DFT results

rhombohedral perovskite LaAlO3, V_Al-F_O, charge -2 | r2SCAN meta-GGA | Bader charge of one O atom 2.2 Å from the defect center: -1.45 e | average Bader charge of 3 O atoms 2.3 Å from the defect center: -1.45 e | Bader charge of one La atom 2.7 Å from the defect center: 2.16 e | average Bader charge of 3 La atoms 2.8 Å from the defect center: 2.15 e | Bader charge of one Al atom 2.9 Å from the defect center: 2.51 e | Bader charge of one O atom 3.0 Å from the defect center: -1.45 e
MgZnSe2 (P-4m2), interstitial Ta, an ordered alloy | r²SCAN+rVV10 with HSE06 band edges (remark: a lower state may be missing; such peaks were too low in GaN) | luminescence peak if a centre of charge +1 captures a hole radiatively: 1.39 eV
reaction Rh(EtCp)(cod)* + O* → Rh(cyclo[CH2CH2CHCHCH2CHCHCH])(EtCp)* + OH* on Rh(111) precovered with 7.6 O per nm², 1.57 nm² cell, cod: 1,5-cyclooctadiene | optB88-vdW//rev-vdW-DF2 (remark: the same calculation in rev-vdW-DF2 missed its lab check on clean surfaces' barriers; includes a transfer of charge that depends on the cell, and is probably overstated; the layer has a lower arrangement that the search missed; the layer rearranges into a higher form than its reference, and a lower one may exist; the search may have missed a lower arrangement of the layer) | barrier height from the separately adsorbed reactants: 0.88 eV
adsorbate-free β-phase Ga2O3(010), ordered monolayer of the carboxylic acid C13H26O2 (R-COOH → RCOO* + H*, R = dodecyl, H* on a surface anion), 2.91 molecules per nm², 2 per cell | r²SCAN+rVV10 on rev-vdW-DF2 geometries (remark: this kind of calculation missed its lab check; such changes were mostly too negative) | coating-induced work function change Δφ from the vacuum level shift under flat-band conditions: -1.51 eV
[Rh(C6H5N3)(H2O)5]³⁺ dissolved in water, octahedral, singlet, ligand bound by 1 ring N, protonated at ring N; ligand, in any protonation state: benzotriazole | ωB97M-V/SMD//B3LYP-D4 with 12 explicit outer waters | total intrinsic atomic orbital (IAO) charge on the outer waters: 0.88 e
(10-10) face of AlN whose topmost Al atoms each carry one NH2 and whose topmost N atoms each carry one H, band of the Al-N stretch of NH2 bonded to Al (mixed with the rock of NH2 bonded to Al; motion of the slab's own bonds; 4 modes per cell) at the reacting site before the step N-H* + Hf(NEtMe)4 → N-Hf(NEtMe)3* + HNEtMe, 0.9 nm² cell | r²SCAN+rVV10 (remark: not checked against measurements) | out-of-plane IR intensity per cell: 67 km/mol
SiO2(101) (α-cristobalite, 4.9 single silanols/nm²), band of the antisymmetric deformation of CH3 bonded to N (12 modes per cell) at the reacting site after the step Ge-O-H* + Hf(NMe2)4 → Ge-O-Hf(NMe2)3* + HNMe2 (earlier: GeCl4 binds at O-H and loses Cl as HCl, then H2O replaces the grafted group's Cl with OH, releasing HCl (three times)), 1.6 nm² cell | r²SCAN+rVV10 (remark: such values missed their lab check in r2SCAN+rVV10; the product may have lower forms) | ω_harm (intensity-weighted mean): 1478 cm-1 | harmonic wavenumber ν̃ of the deuterated analogue (D instead of H): 1064 cm-1
C-site vacancy in the interface region of SiO2 on a 4H-SiC(1-100) substrate, 2.0 Å into the 4H-SiC from interface 1, at a site bonded to 4 Si | HISS (remark: one site in one model; the defect moves or rebonds away from this site; includes a wider rearrangement of the stack; the same calculation in HSE06 missed its lab check) | +2/+1 CTL referenced to the 4H-SiC VBM: 1.82 eV
Mo(110)-(2×1)-O, 0.5 ML O in threefold hollow sites, one impact of a neutral 50 eV Ar atom, incident along the normal, aimed at a point 0.1 Å from the middle of the widest gap between the top atoms, on a line that passes 1.57 Å from Mo 0.1 Å below the top and 1.60 Å from Mo 0.1 Å below the top, slab at 0 K, at the moment of the greatest force on the projectile | r²SCAN molecular dynamics (remark: one trajectory, not a mean) | force on the incident particle: 71.5 eV/Å | d(projectile–nearest Mo): 1.47 angstrom | signed depth of the projectile from the uppermost host atom (positive downward): 0.95 angstrom | kinetic energy E_kin of the bombarding particle: 2.28 eV
amorphous HfSiO4 network, reaction Si-O + CH3OH → Si-OCH3 + H-O of one molecule with one Si-O bond, at one 1.62 Å bond picked for a low transition state, with the attacked Si bonded to 4 O, and the leaving O to 1 Si and 2 Hf at angles of 93° and 171° to the bond, in the product | r²SCAN+rVV10 (remark: a learned potential made the glass; other bonds change too; the attacked bond doesn't fully break) | distance of the departing oxygen atom from the attacked silicon atom: 1.74 angstrom | Si···O separation of the attacked centre and the guest molecule's O: 1.94 angstrom | separation between the incoming molecule's O and the transferred H: 3.44 angstrom | d(O_leaving–H_transferred): 0.99 angstrom
amorphous In-Ga-Zn oxide (In:Ga:Zn = 1:1:2), O atom (neighbours Ga at 1.81 Å (which has 4 O), Ga at 2.01 Å (4 O), In at 2.11 Å (4 O); 2.4 Å from the defect) at interstitial H (charge -1; as H on metal; nearest metals Ga at 1.6 Å, In at 2.2 Å, Zn at 2.6 Å, Zn at 2.7 Å and Ga at 3.6 Å) | LAK on r²SCAN geometries (remark: such values missed their lab check; a learned potential made the glass; usually not the lowest form at this charge; includes a lasting rearrangement of the glass) | electric quadrupole coupling constant C_Q of the O-17 nucleus: 4.37 MHz | η (EFG): 0.53
amorphous mixed oxide of indium, gallium and zinc in the atomic proportions 1:3:6, Ga atom (neighbours O at 1.82, 1.88, 1.89 and 1.89 Å; nearest metal Ga at 3.02 Å; 2.87 Å from the defect) at interstitial H (charge +1; as a hydroxyl; nearest metals Ga at 2.4 Å, Ga at 2.5 Å, Zn at 2.6 Å, Zn at 2.7 Å and Ga at 2.9 Å) | HSE06 on r²SCAN geometries (remark: such values missed their lab check; a learned potential made the glass) | gallium-71 quadrupolar coupling C_Q: 10.0 MHz | η (EFG): 0.66